According to MACE-MPA-0 (machine-learned potential), SnRuSe4 (Cmmm) has an enthalpy of formation of -0.09 eV per atom.